Simulation summary

Calculations on a neutral Ge-on-Si antisite (4-fold site) in La2Ni4GeSi3 (space group P-4m2) (30-atom cell, from the pure elements) with SevenNet-l3i5 (machine-learned potential) yield a formation energy of 0.14 eV.